amorphous SiO2 surface with an OH density of 4.1 nm⁻², etch step (*O)2SiF(OH) + HF(g) + NH3(g) → (*O)SiF2(OH) + *OH + NH3(g) (HF breaking the Si-O back bond, with NH3 as the proton's relay), at a site where one Si atom starts bonded to F at 1.59, O at 1.59, O at 1.61, O at 1.63 Å, 1.45 nm² cell / RPBE//r2SCAN+rVV10 (remark: not checked against measurements; one patch of a glass that a learned potential made; one site of one small amorphous model; the reference surface relaxed to a lower form; the surface is metastable, as it has a lower form) / co-adsorption energy of both molecules before reaction (negative if bound): -0.74 eV / reaction energy (from the separated reactants to the separated products): 0.03 eV / reaction energy (from the separated reactants to the separated products, at the best site found): -0.55 eV / reaction energy (from the separated reactants to the adsorbed products, before desorption): -0.33 eV